{"formula": "MnP2O7", "sg": "P21/c", "xc": "r²SCAN+U", "highest spin moment in any atom-centred sphere [μB]": 2.55, "energy by which the best altermagnetic configuration is favored over the best non-altermagnetic one [meV per magnetic atom]": -3.5}
{"formula": "TiGd2O5", "sg": "P21/c, #14", "xc": "r2SCAN", "highest spin moment in any atom-centred sphere [μB]": 6.85, "energy by which the best altermagnetic configuration is favored over the best non-altermagnetic one [meV per magnetic atom]": -0.4}